First-principles data

crystal; space group; system; method; result
MgO; Fm-3m; Sb on Mg's site; DD-RSH-CAM; "nearest-neighbour Sb–O distance, charge state +3 1.97 Å; Sb displacement from the ideal lattice site, charge state +3 0.00 Å; nearest-neighbour Sb–O distance, charge state +1 2.21 Å; Sb displacement from the ideal lattice site, charge state +1 0.00 Å; nearest-neighbour Sb–O distance, charge state -1 2.17 Å; Sb displacement from the ideal lattice site, charge state -1 0.49 Å"
rutile germanium(IV) oxide; P4_2/mnm, #136; Sb substitutional on Ge; HSE06; "nearest-neighbour Sb–O distance, charge state +1 1.95 Å; Sb displacement from the ideal lattice site, charge state +1 0.00 Å"
Cu2O; Pn-3m; Sb on Cu's site; r2SCAN; "nearest-neighbour Sb–O distance, charge state +2 2.17 Å; Sb displacement from the ideal lattice site, charge state +2 0.01 Å; nearest-neighbour Sb–O distance, charge state +1 2.19 Å; Sb displacement from the ideal lattice site, charge state +1 0.01 Å; nearest-neighbour Sb–O distance, charge state 0 2.23 Å; Sb displacement from the ideal lattice site, charge state 0 0.00 Å"